O10 Y6 (space group C2/m); r2SCAN meta-GGA; ΔE$_{f}$ -3.59 eV/atom
O8 W3 (space group C2/m); r²SCAN+U; ΔE$_{f}$ -2.06 eV/atom [measured: O8 W3 (phase not stated): formation enthalpy -2270 kJ/mol]
RbFeO2 (space group Ima2); r²SCAN+U; ΔE$_{f}$ -1.77 eV/atom
Mo1 Ti4 (space group I4/m); r2SCAN meta-GGA; ΔE$_{f}$ -0.03 eV/atom
Ca1 La2 Mo1 O6 (space group P2$_{1}$/c); r2SCAN meta-GGA; ΔE$_{f}$ -3.15 eV/atom
Ir2MnSn (space group I4/mmm); r2SCAN meta-GGA; ΔE$_{f}$ -0.33 eV/atom
Co1 Mo1 P5 Pd3 (space group P2$_{1}$); r²SCAN+rVV10; ΔE$_{f}$ -0.48 eV/atom
SrLa2GeO6 (space group Cmcm), no spin; r²SCAN+U; ΔE$_{f}$ -3.02 eV/atom
Pd1 Te4 (space group P2$_{1}$/m); r²SCAN+rVV10; ΔE$_{f}$ -0.16 eV/atom
K8 Nb5 O24 Os3 (space group Pm-3m); r2SCAN meta-GGA; ΔE$_{f}$ -2.29 eV/atom
Sr2ZnO2(SeO4) (space group Pc); r2SCAN meta-GGA; ΔE$_{f}$ -1.94 eV/atom
Cu2 Nb1 O3 (space group P-1); r2SCAN meta-GGA; ΔE$_{f}$ -1.77 eV/atom